RPBE//r2SCAN+rVV10 predicts that the ligand transfer F* + Sn(acac)2 → acac* + SnF(acac), which hands acac to a top In atom (originally bonded to 3 O and 3 F) on fluorinated bixbyite In2O3(111), with 3.4 F per nm² (1.78 nm² cell) (remark: not checked against measurements; the reagent may bind far more strongly at the surface's O) has a ΔE$_{ads}$ before reaction (negative if bound) of 0.69 eV.
HSE06 (partly with r2SCAN force constants) + T-matrix and Boltzmann transport gives Ce substituting for Al in wurtzite aluminium nitride (charge state 0, 1 unpaired electron, isotropic average) (remark: the same calculation in r2SCAN missed its lab check; leaves out scattering by the defect's spin or reorientation) a defect concentration for a 10% reduction in lattice thermal conductivity at 300 K of 1.5e+18 per cm³ and a defect concentration for a 50% reduction in lattice thermal conductivity at 300 K of 3.5e+19 per cm³.
HSE06 predicts that Rh substituting for Zr in m-zirconium(IV) oxide (charge +2, spin 3/2, about C1 symmetry, nucleus: O with 1 Rh at 2.13 Å and 3 Zr at 2.20 to 2.50 Å, 2.13 Å from the atom with the most spin) (remark: a lower, rearranged state exists) has a principal component of A(¹⁷O) with the smallest absolute value of -0.14 MHz, an intermediate-magnitude principal value of the ¹⁷O hyperfine tensor of -3.86 MHz, a principal component of A(¹⁷O) with the largest absolute value of -8.34 MHz and a core spin-polarisation contribution to A$_{iso}$(¹⁷O) of 2.60 MHz.
RPBE predicts that a single Ni adatom on Pt(100) (remark: the same calculation in r2SCAN+rVV10 missed its lab check on metal adatoms) has an E$_{ads}$ (vs. isolated atom, negative = bound) of -4.014 eV.
harmonic transition-state theory on rev-vdW-DF2 predicts that the reaction HI* → H* + I* on Ru(0001) precovered with 1.9 (Cp) per nm² (1.59 nm² surface supercell) (remark: this method missed its lab check on clean surfaces' barriers) has a lg(k$_{fwd}$/s⁻¹) at 200 °C of 10.7, a lg(k$_{fwd}$/s⁻¹) at 300 °C of 11.1, a lg(k$_{fwd}$/s⁻¹) at 400 °C of 11.3 and a log10 k$_{b}$ (s⁻¹ per site, unit coverages) at 300 °C of -8.1.
r2SCAN molecular dynamics gives one impact of a neutral 25 eV Kr atom on bare α-quartz SiO$_{2}$(0001), siloxane-reconstructed (incident along the normal, aimed at a point 0.1 Å from the highest Si atom, on a line that passes 1.57 Å from O at the top and 1.51 Å from O 0.1 Å below the top, slab at 0 K, depths below the host's highest atom, negative above it) (remark: one trajectory, not a mean) a projectile–nearest-atom separation at 106.8 fs of 2.81 Å and a projectile–nearest-atom separation at 147.7 fs of 3.58 Å.
HISS gives near-interfacial V_O defect with one N atom added, a-Al$_{2}$O$_{3}$ on a-InGaZnO$_{4}$ (1.6 Å deep in a-InGaZnO$_{4}$, measured from interface 2) (remark: one site in one model; includes a wider rearrangement of the stack; an unsure charge correction; the same calculation in HSE06 missed its lab check) a defect level (+5/+4) above E$_{V}$ of a-InGaZnO$_{4}$ of 2.18 eV.
optB86b-vdW on r2SCAN geometries gives Cr hopping between interstitial positions in orthorhombic zirconium disilicide (ZrSi$_{2}$) (Cmcm) (c < a < b setting) (remark: not checked against measurements) an in-plane migration barrier, (010) plane of 3.65 eV, an upper bound on the migration barrier for three-dimensional diffusion of 5.59 eV and a dissolution energy of Cr at the rate-limiting saddle point (reference: bulk chromium) of 4.10 eV.
PBEsol on r2SCAN geometries predicts that Zr on Ru's site in amorphous Ru37Ta37N26 (mean over sites) (remark: not checked against measurements; a learned potential made the glass; only 2 sites gave a value) has a substitution energy relative to bulk Zr and bulk Ru of -0.42 eV.
r2SCAN with a full core hole gives an O atom (neighbours Ga at 1.83 Å (which has 4 O), Ga at 1.85 Å (4 O), In at 2.09 Å (6 O); 3.5 Å from the defect) at an O vacancy (charge +2; the missing O was bonded to 1 In and 2 Ga; nearest metals In at 2.4 Å, Ga at 2.5 Å, Ga at 2.6 Å, Ga at 2.8 Å and Ga at 3.2 Å) in amorphous In-Ga mixed oxide with a molar In-to-Ga ratio of 1:2 (remark: such values missed their lab check; a learned potential made the glass; includes a lasting rearrangement of the glass) an O K-edge onset energy relative to that of the same atom in the defect-free cell of -0.52 eV and a defect-induced shift of the same atom's O K-edge absorption centroid of -0.02 eV.
r2SCAN gives Ag substituting for Ru in cubic ruthenium monosilicide (RuSi) (Pm-3m) (rich limits from the elemental reference phases or the onset of spontaneous vacancy formation, neglecting secondary compound phases) (remark: not checked against measurements; may not be converged with the cell's size) a dissolution energy of Ag from bulk Ag (Ru-rich) of 3.19 eV and a dissolution energy of Ag from bulk Ag (Si-rich) of 2.92 eV.
r2SCAN+rVV10 gives antipolar orthorhombic ZrO$_{2}$ (Pbca) with 3.12 cat.% La, 3.12 cat.% Sc and charge-compensating oxygen vacancies (1.56% of O sites) (fully relaxed, single Zr$_{30}$LaScO$_{63}$ SQS) a cell volume divided by the number of cation sites of 33.90 Å3.
RPBE gives a single Mo adatom on Mo(110) with Ir in a quarter of its top layer (remark: not checked against measurements; the added element's arrangement is assumed) an activation barrier for atomic exchange between the adatom and the surface layer of 1.522 eV.
HSE06 on r2SCAN geometries predicts that an O atom (bonded to 4 In; to 3 In without the defect; 2.41 Å from the defect) at an O vacancy holding one H (charge -1; as H on metal; the missing O was bonded to 2 In and 1 Ga; nearest metals In at 1.6 Å, Ga at 1.8 Å, In at 2.2 Å, In at 3.5 Å and In at 3.5 Å) in amorphous In-Ga mixed oxide with a molar In-to-Ga ratio of 2:1 (remark: such values missed their lab check; a learned potential made the glass; it may ionize in a larger cell; metals trap two of the electrons, and in HSE06 such forms are almost never as stable as charge +1) has a nuclear quadrupole coupling constant C_Q of ¹⁷O of -2.06 MHz.
optB88-vdW on rev-vdW-DF2 geometries predicts that an ordered monolayer of the sulfonic acid C18H38O3S (R-SO3H → RSO3* + ½ H2, R = octadecyl) on pristine (111) facet of Ir (areal density 3.93 nm⁻², 1-molecule supercell) (remark: not checked against measurements; a thicker slab probably binds a little more strongly) has a SAM formation energy per molecule vs the unfunctionalized surface and gas-phase precursor (negative if exothermic) of -3.16 eV.
r2SCAN+rVV10 gives the reaction Al* + 3 F* + Al(CH3)3(g) → Al vacancy + AlF2(CH3)(g) + AlF(CH3)2(g) at a top Al atom (originally bonded to 3 F and 3 O) on fluorine-passivated α-Al$_{2}$O$_{3}$(0001) with 10.2 fluorine atoms per nm² (with surface reconstruction, 1.37 nm² surface cell) (remark: this method missed its lab check on which materials etch; the surface has many rebuilt forms, and lower ones may exist) a ΔE$_{rxn}$ per atom removed (overall reaction) of 4.40 eV.
rev-vdW-DF2 gives the band of the wag of BH2 bonded to two Ge (one mode per cell) at the reacting site after the step B2H6(g) → BH3* + BH3(g) (at two bonded surface atoms (bare Ge and bare Ge)) on otherwise H-covered Si(110) (1.3 nm² cell) (remark: not checked against measurements; the product may have lower forms) an infrared intensity I$_{⊥}$ (per cell, field perpendicular to the surface plane) of 0.1 km/mol.
r2SCAN gives interstitial Si in cubic BAs (F-43m) (in the lowest form on its migration path) (remark: a rival form or path lies close; not checked against measurements) a defect relaxation volume for q = 0 of 28.0 Å3.
optB88-vdW//rev-vdW-DF2 predicts that the reaction AlH3(N(CH3)3)* → AlH2(N(CH3)3)* + H* on Al-terminated Al3Ti(110) precovered with 3.6 N(CH3)2 per nm² (1.4 nm² surface supercell) (remark: the same calculation in rev-vdW-DF2 missed its lab check on clean surfaces' barriers; the layer rearranges into a higher form than its reference, and a lower one may exist; any barrier to entering the layer is left out) has an energy of the activated complex relative to the reactant in the gas phase of -0.14 eV.
r2SCAN gives Zn substituting for Mg in rock-salt magnesium monoxide (spin state with total moment 1 μB for defect charge +1 and 0 μB for defect charge 0) (remark: one charge would lose its carrier to a band; from an extrapolated curve; such values missed their lab check) a Franck–Condon relaxation energy in charge state +1 after a vertical transition from charge state 0 of 0.52 eV and a Huang-Rhys parameter for charge state +1, from the relaxed geometry of charge state 0 of 7.2.
HSE06 gives a pair made of Zr substituting for Hf and W substituting for Hf in monoclinic hafnium(IV) oxide (charge 0, spin 1, about C1 symmetry, nucleus: W with 7 O at 2.02 to 2.20 Å, part of the defect and with the most spin) (remark: transition-metal guests' couplings missed their lab check; much of the isotropic part may be the PAW potential's error; the PAW potential made test molecules' isotropic parts too large; the orbital term is left out, and may be large; the isotropic part lacks core polarization; in a test radical the isotropic part was over 25% off the all-electron value) a ¹⁸³W A-tensor principal component with the smallest absolute value of -159 MHz, a principal ¹⁸³W hyperfine coupling constant (second largest in magnitude) of -179 MHz and a ¹⁸³W hyperfine coupling A$_{zz}$ (principal component with the largest absolute value) of -198 MHz.
r2SCAN predicts that the V_Si–S complex in orthorhombic rhodium monosilicide (RhSi) (Pnma) (S coordinated by 6 Rh and 2 Si, vacancy formation energy included, S referenced to S$_{2}$ gas and removed Si to elemental Si) (remark: not checked against measurements) has a dissolution energy neglecting zero-point vibrations of 0.74 eV and a solution energy E$_{sol}$ including zero-point energy of 0.77 eV.
RPBE//rev-vdW-DF2 gives SiH$_{4}$* on acac-precovered CoSi(100) (mixed Co–Si termination, 2.6 acac ligands/nm²) (1.56 nm² cell, acac: acetylacetonate) (remark: the same calculation in rev-vdW-DF2 missed its lab check on clean surfaces) an E$_{ads}$ (negative if bound) of -0.27 eV.
r2SCAN gives the 15 O atoms (those within 4 Å of the defect) at an O vacancy holding one H (charge -1; as H on metal; the missing O was bonded to 1 In, 1 Ga and 2 Zn; nearest metals Zn at 1.6 Å, Ga at 1.7 Å, Zn at 2.0 Å, In at 2.6 Å and Zn at 3.2 Å) in amorphous In-Ga-Zn oxide (In:Ga:Zn = 4:2:3) (remark: not checked against measurements; a learned potential made the glass; it may ionize in a larger cell; metals trap two of the electrons, and in HSE06 such forms are almost never as stable as charge +1; without the cell's charged background, about 0.2 eV higher per unit of positive charge) an average O 1s XPS binding-energy shift (initial-state approximation, referenced to the same atoms without the defect) of -0.11 eV.
HSE06 gives the polar Pca2₁ phase of ZrO$_{2}$ with 3.12 cat.% Al and Cl on 1.56% of anion sites (fully relaxed, single Zr$_{31}$AlO$_{63}$Cl SQS) (remark: not checked against measurements) a computed energy band gap (counting any defect levels) of 5.51 eV.
HSE06 band edges on the r2SCAN+rVV10 line-up gives a shorted capacitor of polar (Pca21) Hf0.5Zr0.5O2 (001) on Ti-ended TiN(111) and under Pd(111) (8 cation planes thick, ordered alloy, rock-salt TiN and fcc Pd strained to fit the film, abrupt single-domain model, polarization counted from cubic fluorite, polarized away from the top interface) (remark: this method missed its lab check; the top electrode is strained by up to 5.4%; the film became distorted at an interface) a φ$_{Bn}$ at the interface where P points from the electrode into the film of 2.54 eV, an electron Schottky barrier height with polarization pointing toward the interface of 0.85 eV, a hole Schottky barrier height with polarization pointing away from the interface of 3.16 eV and a hole SBH at the interface on the head side of the polarization vector of 4.85 eV.
r2SCAN predicts that Os at the Cu/β-Si$_{3}$N$_{4}$ coincidence phase boundary, (111) plane of Cu against (0001) plane of β-Si$_{3}$N$_{4}$ (most stable site, solute coverage 1 atom per 0.50 nm², 9:1 coincidence cell, 0° rotation, Si$_{3}$N$_{4}$ strained -0.3% and -0.3%) (remark: an idealized interface, with no sites tried inside the Si3N4) has a smallest Os-N spacing around the Os solute of 2.04 Å, a smallest Os-Si spacing around the Os solute of 2.45 Å, a smallest Os-Cu spacing around the Os solute of 2.46 Å, a net atomic charge of the Os solute (Bader) of -0.29 e, a magnetic moment of the Os solute (Hirshfeld) of 0.00 Bohr magnetons and a Voronoi cell volume of the Os solute of 12.5 Å3.
HSE06 at r2SCAN's lattice predicts that a pair made of a vacant O site and Si substituting for Hf in ordered Hf$_{0.5}$Zr$_{0.5}$O$_{2}$ (Pc) (polar orthorhombic phase, Hf and Zr in alternate (001) planes, charge +2, at a 3-fold site of O, C1 symmetry, local vibrational mode: the highest of 2, mainly a stretch of O-Si) (remark: its lab check passed, but had no case like this) has an ω$_{harm}$ of 841 cm-1.
r2SCAN+rVV10 with HSE06 band edges gives Zn on Al's site in Al2SbAs (P-4m2) (an ordered alloy, in the growth that favours it most, with chemical potentials relative to the elements of 0 eV for Zn and -0.37 eV for Al) (remark: not converged with the cell's size; not checked against measurements) a formation energy in the 0 charge state with the Fermi level at the valence band maximum of 0.84 eV.
LAK on r2SCAN geometries predicts that an In atom (bonded to 6 O at 2.08 to 2.32 Å) (the highest in coupling of 3 such) in amorphous In-Ga-Zn oxide (In:Ga:Zn = 3:1:1) (defect-free, quenched sample 5) (remark: such values missed their lab check, which had only other elements; a learned potential made the glass) has a ¹¹⁵In nuclear quadrupole coupling constant (C_Q) of 149 MHz.
r2SCAN predicts that vacancy-assisted Sb migration in cubic copper (Cu) (Fm-3m) (on the Cu sublattice, in a pair with one Cu vacancy) has a Bader charge on Sb at the saddle point of 0.12 e, a local magnetic moment on Sb in the transition state of 0 Bohr magnetons, a relaxation volume ΔV$_{rel}$ at the transition state of 8.9 Å3 and a nearest antimony-copper distance at the transition state of 2.56 Å.
RPBE//r2SCAN+rVV10 gives the etch step *NbF4 + *F → NbF5(g) (the Nb is an adatom, and takes F from the terrace) on Nb(110) with 0.8 F/nm² on the terrace (surface unit cell of 1.23 nm²) (remark: not checked against measurements; the product is barely a minimum) a reaction energy excluding product desorption of 0.90 eV and an E$_{des}$ of the gaseous product of 1.06 eV.